r²SCAN predicts that Cd$_\text{Ga}$-Vac$_\text{Ga}$ in wurtzite GaN (net spin moment: 2 μB for charge 0, 3 μB for charge -1, metastable defect configuration for charge 0) (remark: the same atoms are lower as another defect; may be a broken-symmetry spin state; the spin is unsure; such energies were too low in their lab check) has an E$_{em}$ for electron capture at q = 0 (vertical, if radiative) of 1.61 eV, an E$_{abs}$ for electron photoemission to the conduction band from q = -1 (vertical) of 2.22 eV, a vertical emission energy for radiative hole capture at charge state -1 of 0.14 eV and a vertical photoionization energy for hole emission from charge state 0 of 0.76 eV.